Calculated properties

Q: What does r²SCAN+D4 give for a neutral As vacancy (site 3 of 3) in rhombohedral ordered Ga₀.₂Al₀.₈P₀.₄As₀.₆ (R3m) (supercell size: 70 atoms) (remark: doubtful)?
A: The net spin moment of the cell is 0.500 μB and the largest spin moment on one atom is 0.049 μB.

Q: What does r²SCAN give for a neutral P vacancy in K2CuP (Cmcm) (32-atom cell)?
A: The calculated widest gap near the Fermi level is 0.786 eV and the calculated gap between filled and empty levels is 0.000 eV.

Q: What does r²SCAN give for a neutral P vacancy (next to 4 Al) in monoclinic Al₅In₂P₂As₅ (Cm) (supercell size: 42 atoms)?
A: The net spin moment of the cell is 1 μB and the largest spin moment on one atom is 0.102 μB.

Task: estimate the r²SCAN+SOC result for the monoclinic La₃NTeSe(010) surface (P2₁/m) (t_film = 6.3 Å) (remark: doubtful: it includes the strain energy of another functional's geometry).
Answer: surface energy 0.85 J/m2

Q: What does HSE06 give for the tetragonal CuFe₂Zr₃(110) surface (P4/mmm) (t_film = 8.8 Å) (remark: doubtful: it includes the strain energy of another functional's geometry)?
A: The surface energy is 2.08 J/m2.

Task: estimate the HSE06 result for a Ni-on-Co substitution in orthorhombic CoAsO₄ (Pnc2) (1/4 substitution) (remark: doubtful).
Answer: calculated widest gap near the Fermi level 1.429 eV

Q: What does WC give for the tetragonal InMgCa(100) surface (P4/nmm) (t_film = 13.4 Å) (remark: doubtful: it includes the strain energy of another functional's geometry)?
A: The surface energy is 0.87 J/m2.

Q: What does PBEsol give for the (100) surface of LaIrGeN (P4/nmm) (8.1 Å film)?
A: The surface energy is 1.36 J/m2.

Q: What does PBEsol give for an O-on-S substitution in tetragonal Cu₃AsS₄ (I4̄2m) (1/16 substitution)?
A: The density of states within about 0.4 eV of the Fermi level is 0.253 states/eV per atom.

Q: What does r²SCAN+SOC give for neutral Hf on the Al site (site 3 of 4) in tetragonal Al₉Hf₂Sc (P4/mmm) (supercell size: 24 atoms)?
A: The density of states within about 0.4 eV of the Fermi level is 0.356 states/eV per atom.

Task: estimate the PET-OMat-S (machine-learned potential) result for a Ta-on-vanadium substitution in monoclinic VNbS₅ (P2₁/m) (1/4 substitution) (remark: doubtful: it includes the strain energy of another functional's geometry).
Answer: substitution energy -0.52 eV

Q: What does PBEsol give for orthorhombic U₄B₃C₅ (Pmm2)?
A: The density of states within about 0.4 eV of the Fermi level is 1.082 states/eV per atom.